DFT results

FeMnTe2 (space group P-4m2) was studied in vdW-DF-cx, where its net magnetic moment μ equals 0.93 μ_B/atom.